Calculated properties

monoclinic ordered WS₀.₂₅Te₁.₇₅ (space group Cm), point defect V_W⁰ (site 2 of 4), pure-element reservoirs, 24-atom supercell by rVV10 -> formation energy 1.84 eV